PBEsol run on BaIn2O4 (No. 227) (remark: without LO-TO splitting) finished: highest-frequency Γ mode without LO–TO splitting = 579 cm⁻¹
MACE-MPA-0 (machine-learned potential) run on CuNiRh (No. 156) (remark: without LO-TO splitting) finished: highest-frequency Γ mode without LO–TO splitting = 236 cm⁻¹
r2SCAN run on Cd3MgSe6Zn2 (No. 156) (remark: without LO-TO splitting) finished: highest-frequency Γ mode without LO–TO splitting = 311 cm⁻¹
rev-vdW-DF2 run on Ge2PbTe3 (No. 8) (remark: without LO-TO splitting) finished: highest-frequency Γ mode without LO–TO splitting = 146 cm⁻¹